Compound & Case & Method & Mean lateral stress (at the highest normal stress, tension positive) [GPa] & Shear stress on the boundary plane (at the highest normal stress) [GPa] \\
\hline
substitutional Ag at the Σ5(310)[001] symmetric tilt grain boundary in fcc Cu & coverage of 1 Ag per 0.20 nm² of grain boundary, strained in tension perpendicular to the boundary at 0 K without Poisson contraction, 40-site bicrystal supercell with a smallest lateral dimension of 3.6 Å and boundaries separated by 12 Å & DFT (r2SCAN) & 11.1 & 0.0 \\